With r2SCAN, we obtain for CsPt$_{2}$Se$_{3}$ (space group R$\bar{3}$m) a r2SCAN gap without the coupling of 1.22 eV.